finite-field PBEsol predicts that those unreacted N-H bonds that were held in place (2 per cell) around the step N-H* + SiMe3(NMe2) → N-SiMe3* + HNMe2 on (NH₂ + H)/Si(100)-(2×1) with one pair on every dimer and all pairs oriented alike along the row (cell area 1.2 nm²) (remark: not checked against measurements; the product may have lower forms; each bond is taken as a local mode) has a total IR intensity of their stretching modes after the reaction step (electric field normal to the surface) of 2 km/mol.